Calculated properties

## a-InGaZnO4 with OH coverage of 6.9 nm⁻², surface O atom (bonded to Ga and In, and to Ta of the adsorbate; 0.4 Å below the adsorbate-free surface's top heavy atom) beside the adsorbed product of the step O-H* + Ta(NtBu)(NEt2)3 → O-Ta(NtBu)(NEt2)2* + HNEt2, coverage 0.86 per nm²
r2SCAN+rVV10 results
remark: one small patch, and a learned potential made the glass; the surface is metastable, as it has a lower form; the product may have lower forms
bond length O-Ga: 1.96 Å
bond length O-In: 2.08 Å
bond length O-Ta (to the adsorbate): 2.02 Å